1. Ge3In2La2Si [P3m1]: DFT (r2SCAN) energy of formation -0.55 eV/atom
2. AgSO4 [I-4]: DFT (r2SCAN) energy of formation -0.98 eV/atom
3. TaNb5Ru2 [I4/mmm]: PET-OMAD-S (machine-learned potential) energy of formation -0.15 eV/atom
4. Ga2SbSe3Te [Cm]: hybrid DFT (HSE06) energy of formation -0.36 eV/atom
5. TaWMo [Amm2]: hybrid DFT (HSE06) energy of formation -0.12 eV/atom
6. Al3As3B4Sb4 [R3m]: DFT (r2SCAN) energy of formation 0.08 eV/atom
7. Ga2Sc3Zn [P4/mmm]: optB88-vdW (remark: doubtful: it includes the strain energy of another functional's geometry) energy of formation -0.56 eV/atom
8. Pb4S3Se2Sn [Imm2]: DFT (PBEsol) energy of formation -0.52 eV/atom
9. BC3Nb2Ta2W4 [Cm]: hybrid DFT (HSE06) energy of formation -0.41 eV/atom
10. VZn3 [P63/mmc]: SevenNet-0 (machine-learned potential) energy of formation 0.00 eV/atom
11. BNbNi [P-62m]: DFT (r2SCAN) energy of formation -0.55 eV/atom
12. ordered In0.8Ga0.2P [I-4]: r2SCAN+SOC energy of formation -0.40 eV/atom
13. Fe2ILiO6 [R3]: r2SCAN+rVV10 energy of formation -1.31 eV/atom
14. Ba2S3 [Cmc21]: DFT (PBEsol) energy of formation -1.68 eV/atom
15. AlCu4ZnZr2 [P-3m1]: DFT (PBEsol) energy of formation -0.31 eV/atom
16. ordered Ga0.5Al0.5Se [P-6m2]: DFT-LDA energy of formation -0.62 eV/atom
17. Pt4In7Sn [P-43m]: DFT (PBEsol) energy of formation -0.49 eV/atom
18. FrLuTe2 [P63/mmc]: PET-MAD-S 1.6 (machine-learned potential) energy of formation -1.51 eV/atom
19. CoMo6Ru [Pm-3]: DFT (r2SCAN) energy of formation 0.09 eV/atom
20. Au2IrZn3 [P4/mmm]: MACE-MPA-0 (machine-learned potential) energy of formation -0.20 eV/atom
21. Al3As2In3N3Sb [Cm]: optB88-vdW (remark: doubtful: it includes the strain energy of another functional's geometry) energy of formation -0.27 eV/atom
22. LiIn2PS2 [I-4m2]: vdW-DF-cx energy of formation -0.74 eV/atom
23. Ca2AlGaO5 [Cm]: LAK (remark: doubtful: it includes the strain energy of another functional's geometry) energy of formation -3.00 eV/atom
24. P4Sc3Y4Zr [C2/m]: DFT (r2SCAN) energy of formation -1.20 eV/atom